Simulation summary

Compound; Symmetry; System; Theory; Remark; Result
reaction SiBr2Cl* → SiBr2* + Cl* on Si-terminated ZrSi2(021) (axes c < a < b); -; -; harmonic transition-state theory on RPBE//rev-vdW-DF2; "the saddle has no imaginary mode on a rigid slab; the surface itself rearranges"; "log10 of the forward rate constant in s⁻¹ (200 °C) 4.5; log10 of the forward rate constant in s⁻¹ (300 °C) 5.9; log10 of the forward rate constant in s⁻¹ (400 °C) 6.8; log10 of the backward rate constant in s⁻¹ (300 °C, per site at unit coverages) 0.0"
reaction CH3OH* → CH3* + OH* on Ru(0001) precovered with 1.9 (EtCp) per nm²; -; A = 1.59 nm²; r2SCAN+rVV10//rev-vdW-DF2; "the same calculation in rev-vdW-DF2 missed its lab check on clean surfaces' barriers; a structure isn't fully relaxed; it binds differently on the clean surface; the clean surface's cell may differ in width"; energy of the transition state less that on the clean surface, both relative to the gas -0.24 eV
interstitial Cl in amorphous In-Ga-Zn-O with an In:Ga:Zn atomic ratio of 2:2:1; -; Fermi energy at E_C, chemical potential set by ½Cl2; HISS; "a learned potential made the glass; not checked against measurements"; standard deviation over sites of the formation energy (charge -1) 0.59 eV
the aqueous conversion of [Cu(C10H12N2O8)]²⁻ (distorted octahedral, doublet, ligand bound by 2 amine N and 4 carboxyl O) to [Cu(C10H12N2O8)(H2O)]²⁻ (square pyramidal, doublet, ligand bound by 2 amine N and 2 carboxyl O); -; "balanced by liquid water; ligand, in any protonation state: ethylenediaminetetraacetate"; ωB97M-V/SMD//B3LYP-D4 with no outer waters; not checked against measurements; standard Gibbs energy change at 25 °C 30.1 kJ/mol
gaseous GaI2; -; name: gallium diiodide; ωB97M-V without VV10//ωB97X-D3(BJ); -; dipole moment 1.25 D
amorphous In-Ga-Zn oxide (In:Ga:Zn = 1:1:2); -; "O atom (bonded to 2 In and 1 Ga; 3.99 Å from the defect) at an O vacancy holding one H (charge -1; as H on metal; the missing O was bonded to 1 In and 2 Zn; nearest metals Zn at 1.6 Å, Zn at 1.9 Å, In at 2.0 Å, Zn at 3.0 Å and Zn at 3.1 Å)"; r²SCAN; "not checked against measurements; a learned potential made the glass; it may ionize in a larger cell; metals trap two of the electrons, and in HSE06 such forms are almost never as stable as charge +1; without the cell's charged background, about 0.2 eV higher per unit of positive charge; with the core hole its sign may differ"; "initial-state O 1s binding-energy shift (relative to its element's mean in the defect-free film) -0.35 eV; initial-state O 1s binding-energy shift (relative to the same atom without the defect) -0.23 eV"
3C-SiC; F-43m; Nb on C's site, charge +3, Nb relaxed off the site, like an interstitial beside a vacancy; GGA-PBEsol; -; "on-site force constant of Nb (softest direction) 24.0 eV/Å²; on-site force constant of Nb (intermediate direction) 36.0 eV/Å²; on-site force constant of Nb (stiffest direction) 36.0 eV/Å²"
the reaction Cu(cyclo[CCHCHCHCH])(P(CH3)3)* → Cu(P(CH3)3)* + cyclo[CCHCHCHCH]* on Cu(111); -; -; optB88-vdW//rev-vdW-DF2; "the same calculation in rev-vdW-DF2 missed its lab check; the top lies below the separated reactants or products"; activation barrier from the adsorbed reactant 0.67 eV